Computed values

Crystal; Case; Theory; Remark; Result
α-cristobalite SiO₂(101) with 4.9 Q3 silanols (single Si-OH) per nm²; "reaction O-Si(OEt)3* + H2O + H2O → O-Si(OH)(OEt)2* + EtOH + H2O (co-reactant's ligand exchange; following O-H* + Si(OEt)4 → O-Si(OEt)3* + EtOH; the grafted Si is bonded to one O of the surface), A = 1.63 nm² per surface cell"; transition-state theory on ωB97M-V//r2SCAN+rVV10; "r2SCAN+rVV10 missed its lab check on barriers; a lower path may exist"; "log10 of the rate constant in s⁻¹ from the adsorbed state at 100 °C -8.6; log10 of the rate constant in s⁻¹ from the adsorbed state at 200 °C -4.4; log10 of the rate constant in s⁻¹ from the adsorbed state at 300 °C -1.7; log10 of the rate constant in s⁻¹ from the adsorbed state at 400 °C 0.2"
clean 2×1-reconstructed Si(001); "reaction AlCl3(g) → AlCl2* + Cl* (dissociative adsorption; the two halves go to the two atoms of one dimer) at whichever two nearby dimer atoms give the lowest path (bare Si and bare Si), in-plane supercell area of 2.36 nm²"; transition-state theory on rev-vdW-DF2//r2SCAN+rVV10; "r2SCAN+rVV10 missed its lab check on barriers; the saddle may be that of another motion"; "log10 of the rate constant (s⁻¹) for reaction from the adsorbed state at 400 °C 10.5; log10 of the rate constant (s⁻¹) for reaction from the adsorbed state at 600 °C 10.9; log10 of the rate constant (s⁻¹) for reaction from the adsorbed state at 800 °C 11.2; log10 of the rate constant (s⁻¹) for reaction from the adsorbed state at 1000 °C 11.4"
Si₀.₅Ge₀.₅(100), with OH on each dimer's Si and H on its Ge, on alternate sides of the row; reaction O-H* + ZnEt2 → O-ZnEt* + C2H6 (first ligand exchange), A = 1.22 nm² per surface cell; transition-state theory on ωB97M-V//r2SCAN+rVV10; "r2SCAN+rVV10 missed its lab check on barriers; one random arrangement of the alloy"; "log10 of the rate constant in s⁻¹ from the adsorbed state at 300 °C 4.8; log10 of the rate constant in s⁻¹ from the adsorbed state at 400 °C 6.0"
β-Si₃N₄(0001) surface with 6.0 OH groups and 6.0 NH groups per nm²; etch step (*N)2(*NH)Si(OH) + HF(g) + NH3(g) → (*N)2SiF(OH)···*NH2 + NH3(g) (HF adding across the Si-N back bond (to *NH), with NH3 as the proton's relay), simulation cell of 1.50 nm²; transition-state theory on HSE06-D3(BJ)//r2SCAN+rVV10; "r2SCAN+rVV10 missed its lab check on barriers; a higher saddle may lie on the way; a lower path may exist; a proton is already shared or passed in the adsorbed state; the products lie above the transition state; the saddle covers only a later part of the step; the surface is metastable, as it has a lower form"; "log10 of the rate constant in s⁻¹ for reaction from the adsorbed state at 25 °C -15.5; log10 of the rate constant in s⁻¹ for reaction from the adsorbed state at 250 °C -3.2; log10 of the rate constant in s⁻¹ for reaction from the adsorbed state at 600 °C 3.3"